Calculated properties

At the r2SCAN-D4//ωB97X-D3(BJ) level, the reaction NbO2F(g) → NbOF(g) + O(g) (remark: not checked against measurements) shows a BDE(0 K) of 6.86 eV.
According to ωB97M-V/SMD//B3LYP-D4, the aqueous cleavage of the Si-N bond of Si(SiH3)(NH2)2-NHSiH3 (a cluster model of silicon-rich nitride) by HF2⁻ (3 added explicit waters, c(etchant) = 1 mol/L, associative path instead of the lowest path located) (remark: this method missed its lab check; ωB97M-V's Si-N barriers are far below those from measured etch rates) has a maximum Gibbs energy rise from the reactants or any minimum to a later transition state at 25 °C of 84.7 kJ/mol.
At the transition-state theory on rev-vdW-DF2//r2SCAN+rVV10 level, tetrakis(dimethylamido)hafnium adsorbed on a full inhibitor layer of butylamine (bound by BuNH2 → C4H10N* + ½ H2; 2.5 per nm²), less one molecule per cell, on clean Ru(0001) (1.57 nm² supercell) (remark: not checked against measurements; with estimated vibrations) shows an Arrhenius desorption activation energy of the intact molecule at 250 °C of 1.38 eV, a log10 of the rate coefficient for molecular desorption in s⁻¹ at 150 °C of 7.1, a log10 of the rate coefficient for molecular desorption in s⁻¹ at 250 °C of 10.3 and a log10 of the rate coefficient for molecular desorption in s⁻¹ at 350 °C of 12.4.
At the B2GP-PLYP-D3(BJ)//ωB97X-D3(BJ) level, the gas-phase reaction of Ga(O2CH) with a free electron to produce Ga and the O2CH⁻ anion (remark: not checked against measurements) shows a minimum energy thermochemically required for the reaction at 0 K of 1.34 eV.
According to r2SCAN+SOC + Boltzmann transport with a constant mean free path, LaCuSb2 (space group P4/nmm) (r2SCAN structure) (remark: the same calculation in r2SCAN missed its lab check; without dispersion, so weakly bound layers or chains may lie too far apart; the mean Hall coefficient's sign depends on the scattering that is assumed; so anisotropic that a polycrystal's value can lie far from the mean) has a normal Hall coefficient at 295 K (low field along a, negative for n-type conduction) of 9.85 ×10⁻¹⁰ m³/C, an ordinary Hall coefficient R_0 in the low-field limit (T = 295 K, H ∥ c, negative for electrons) of 4.12 ×10⁻¹⁰ m³/C and an ordinary ⟨R_H⟩ (295 K, B → 0, orientation average) of 7.94 ×10⁻¹⁰ m³/C.
At the LAK on r2SCAN geometries level, an O atom (bonded to 1 In and 3 Zn; 3.82 Å from the defect) at interstitial H (charge -1; as H on metal; nearest metals Zn at 1.6 Å, Zn at 1.7 Å, Zn at 3.0 Å, Ga at 3.1 Å and Zn at 3.2 Å) in amorphous form of InGaZnO4 (remark: such values missed their lab check; a learned potential made the glass; usually not the lowest form at this charge) shows a ¹⁷O quadrupole coupling C_Q (eQV_zz/h) of 3.52 MHz.
According to ωB97X-D3(BJ), gaseous Ru(C2H4)⁻ (doublet, anion of: (ethylene)ruthenium) has an energy of zero-point vibrations of 1.405 eV, a smallest harmonic wavenumber of 474 cm^-1 and a highest harmonic frequency ω_max of 3121 cm^-1.
At the transition-state theory on optB88-vdW//r2SCAN+rVV10 level, the reaction Mo(PhEt)2 → Mo(PhEt)* + PhEt* (Mo(PhEt)2 = bis(ethylbenzene)molybdenum) at a full inhibitor layer of acetylacetone (enol) (bound by Hacac → C5H7O2* + ½ H2; 3.4 per nm²), less one molecule per cell, on clean TiN(100) (surface cell area 1.78 nm², p = 10 Pa) (remark: not checked against measurements; from a constrained structure, not a true saddle; its electronic state is in doubt; the final products' energy is unknown; with estimated vibrations) shows a log10 of the net rate per site in s⁻¹ at 150 °C, ignoring competing reactions of -55.4, a log10 of the net rate per site in s⁻¹ at 250 °C, ignoring competing reactions of -45.1 and a log10 of the net rate per site in s⁻¹ at 350 °C, ignoring competing reactions of -38.2.
At the ωB97M-V//ωB97X-D3(BJ) level, the gas-phase unimolecular decomposition of the GaI3 cation to GaI2 + I⁺ (remark: not checked against measurements) shows a D(0 K) of 3.66 eV.
According to PBEsol, an aluminum-vacancy complex in Mo (space group No. 229) (in the lowest-lying minimum on its diffusion path) (remark: a rival form or path lies close; this method missed its lab check) has a minimum principal component of the elastic dipole tensor (positive = expansive) of -13.0 eV, a middle principal value of the elastic dipole tensor P_ij (positive = expands the crystal) of -11.2 eV and a highest principal component of the elastic dipole tensor, P_max (positive for expansion of the host) of -11.2 eV.
At the r2SCAN + T-matrix level, Fe on Ge's site in zinc-blende GeSi (space group F-43m) (ordered model, charge -1, 1 unpaired electron) (remark: not checked against measurements; leaves out scattering by the defect's spin or reorientation; rough, as its electronic state depends on the k-points; the real, disordered material conducts heat much less well) shows a phonon-scattering resonance frequency f_res of 1.3 THz.
According to HSE06 on r2SCAN geometries, Si3Ge (P-4m2) with Bi on 6.25% of the Ge sites (7.5×10²⁰ cm⁻³) (ordered alloy, periodic array of neutral dopants, at the undoped r2SCAN lattice, no spin-orbit coupling) (remark: this method missed its lab check) has a m_opt,∥c (undoped host, RBA, matched electron concentration) of 0.414 m_0 and a Drude effective mass transverse to the c axis of the dopant-free host with the same number of electrons in rigid bands of 0.443 m_0.
According to r2SCAN+rVV10, HF on clean amorphous HfO2 (molecular adsorption, coverage 0.84 nm⁻²) (remark: not checked against measurements; one small patch, and a learned potential made the glass; at best metastable, as a reacted form is lower in r2SCAN+rVV10) has an adsorbate binding energy E_b (more negative = stronger binding) of -0.85 eV.
According to r2SCAN+rVV10, a shorted capacitor of wurtzite AlN (0001) between Mo(110) electrodes (8 cation planes thick, bcc Mo strained to fit the film, abrupt single-domain model, at the interface that the polarization points toward) (remark: not checked against measurements) has an interfacial separation (outermost film cations to first electrode plane) of 2.58 Å, a rumpling of the electrode's first atomic plane of 0.13 Å, a σ_Bader (electrode half next to the interface) of -4.04 e/nm², an avg. Bader charge, outermost film N of -2.39 e and a greatest out-of-plane protrusion of the film's N atoms past its interfacial cation layer of -0.61 Å.
According to r2SCAN+rVV10, single Al atom on suspended 1H-MoS2 monolayer with three S-column vacancies surrounding a single ring (remark: not checked against measurements; leaving the opening costs more) has a cross-layer diffusion barrier starting at the landing site of 1.13 eV.
According to rev-vdW-DF2, CH3C(CH2)CH3* on Ir(111) has a shortest C-Ir distance (adsorbate C, surface Ir) of 2.14 Å and a largest C-C bond length inside the adsorbate of 1.53 Å.
At the RPBE on rescaled r2SCAN geometries level, the bound vacancy–hydrogen pair in Pd (space group No. 225) (hydrogen uptake from gaseous H2 at a site bordered by 3 Pd, counting the cost of creating the vacancy) (remark: not checked against measurements; run without spin, though r2SCAN would give the crystal moments) shows a solution energy without ZPE correction of 0.89 eV and a solution energy including r2SCAN zero-point energy of 0.93 eV.
At the optB88-vdW//rev-vdW-DF2 level, surface-bound cyclo[CH(SiI)CHCHCHCH] on the Si-terminated RhSi(011) slab (MnP-type bulk cell with b < a < c) (remark: the same calculation in rev-vdW-DF2 missed its lab check) shows a formation energy relative to HI(g), SiH4(g), CH4(g) and H2(g) of 2.78 eV.
According to PBEsol, the band of the O-H stretch of OH bonded to two Al (the lower in wavenumber of 2 such; one mode per cell) at the reacting site before the step O-H* + SiH3(NSi2H6) → O-SiH3* + disilazane on α-Al2O3(0001) (hydroxylated, bridging OH: 15.3 nm⁻²) (cell area 1.4 nm²) has a mean bond length ⟨r⟩ of the stretching bonds of 0.973 Å.
At the ωB97X-D3(BJ) level, gaseous Ni(EtCp)⁻ (triplet, anion of: (ethylcyclopentadienyl)nickel) (remark: a ground state's spin is unsure) shows a charge on the Ni atom from Hirshfeld population analysis (HPA) of -0.35 e, a stockholder (Hirshfeld) charge on the ethylcyclopentadienyl ligand of -0.65 e, a Hirshfeld atomic spin population of nickel of 1.81 and a Hirshfeld spin population on the ethylcyclopentadienyl ligand of 0.19.
At the r2SCAN level, Hf0.5Zr0.5O2:Mg (Pca2₁, 6.25% cation-site substitution, 3.12% of O sites vacant for charge balance) ((001) film, -2% biaxial strain, Hf15Zr15Mg2O62 SQS cell, single domain, axis 1 = long axis, axis 3 ∥ P (fluorite reference)) (remark: not checked against measurements) shows a piezoelectric coefficient e33 of 0.17 C m⁻², a piezoelectric coefficient e31 of 0.33 C m⁻², a piezoelectric coefficient e32 of -1.20 C m⁻², a piezoelectric coefficient e15 of 0.27 C m⁻² and a piezoelectric coefficient e24 of 0.96 C m⁻².
At the r2SCAN+rVV10 level, the 180° DW on (100) in tetragonal PbTi0.667Zr0.333O3 (one randomly disordered 180-site structure) shows a single-domain lattice constant a of 3.964 Å and a c-axis length of the single-domain crystal of 4.193 Å.
At the optB88-vdW//rev-vdW-DF2 level, an adlayer of atomic Cu on Cu(111) (0.9 nm² cell) (remark: not checked against measurements; lies above a mixture of thinner and denser layers in rev-vdW-DF2) shows an E_f per adsorbate at 20.0 nm⁻² (average, referenced to bulk Cu) of 0.20 eV.
According to HSE06 on r2SCAN+rVV10 geometries, N in place of O at the 180° domain wall on (100) in polar orthorhombic (Pca21) HfO2 (with the tetragonal pattern reversed and the polar layers in register, charge -1, defect at (0.25, 0.75, 0.25) of the non-polar parent's cell, 3-fold O site, one defect per 51 Å² of wall) (remark: not checked against measurements; uncorrected for its images' field, which can attract the wall) has a defect-to-DW binding energy (positive means attraction) of 0.056 eV and a defect energy offset between the two domains, magnitude of 0.003 eV.
At the ωB97M-V//r2SCAN+rVV10 level, BuOH adsorbed on β-Si3N4(0001) with 6.0 F and 6.0 NH per nm² (molecular adsorption, coverage 0.67 nm⁻²) (remark: not checked against measurements) shows an adsorbate binding energy E_b (more negative = stronger binding) of -0.67 eV.
According to B2GP-PLYP-D3(BJ)//ωB97X-D3(BJ), the gas-phase dissociative electron attachment e⁻ + Et2O → OEt + C2H5⁻ (parent molecule: diethyl ether) (remark: not checked against measurements; a structure keeps a stray imaginary mode) has a minimum energy thermochemically required for the reaction at 0 K of 3.84 eV.
At the PBE0-D3(BJ)//ωB97X-D3(BJ) level, dissociative electron ionisation of an isolated SnFBr3 molecule into SnBr3⁺, atomic fluorine and 2 outgoing electrons (remark: not checked against measurements) shows a minimum energy thermochemically required for the reaction at 0 K of 12.61 eV.
At the r2SCAN level, an O atom (bonded to 3 In; 3.17 Å from the defect) at an O vacancy (charge 0; the missing O was bonded to 3 In; nearest metals In at 1.6 Å, In at 2.0 Å, In at 2.3 Å, In at 3.6 Å and In at 3.6 Å) in non-crystalline In-Zn oxide of metal composition In:Zn = 2:1 (remark: such values missed their lab check; a learned potential made the glass; it may ionize in a larger cell) shows a ¹⁷O quadrupole coupling C_Q (eQV_zz/h) of -3.76 MHz and a quadrupolar asymmetry parameter η_Q of 0.69.
At the HSE06 on r2SCAN+rVV10 geometries level, Pbcn-HfO2 containing 3.12 at.% Nb (cation basis) and 1.56 at.% N (anion basis) (zero stress, one Hf31NbO63N special quasirandom structure (SQS)) (remark: not checked against measurements) shows an energy above the polar orthorhombic phase (Pca2_1) of -10.0 meV per formula unit.
According to transition-state theory on rev-vdW-DF2//r2SCAN+rVV10, the reaction O-H* + HfCpCl3 → O-HfCl3* + CpH (HfCpCl3 = trichloro(cyclopentadienyl)hafnium) on hydroxylated monoclinic ZrO2 (-111) surface with a bridging OH density of 4.5 nm⁻² (surface cell area 1.33 nm², p = 10 Pa) (remark: this method missed its lab check on sticking probabilities; a higher saddle may lie on the way; includes a rearrangement of the surface) has an E_a(from adsorbed state, 250 °C) in the Arrhenius rate law of 0.85 eV and a log k (base 10, k in s⁻¹) for the surface reaction from the adsorbed state at 250 °C of 5.3.
At the HSE06 (partly with r2SCAN force constants) + T-matrix and Boltzmann transport level, indium-site gallium in hexagonal InN (direction-averaged, at a neutral defect density of 1e20 cm^-3) (remark: the same calculation in r2SCAN missed its lab check) shows a reduction in lattice thermal conductivity at 300 K of 36 % and an additional thermal resistivity at 300 K of 4.3 m K/kW.
At the PBEsol level, randomly distributed Al vacancies in Ni5Al3 (space group No. 65) (defect-to-lattice-site ratio 6.2:100, corresponding to 17% of the aluminum positions) shows a density ρ of 6.91 g cm⁻³ and a relative volume difference from the pristine crystal with the same number of sites (uncertain by 0.5 percentage points or more) of -3.8 %.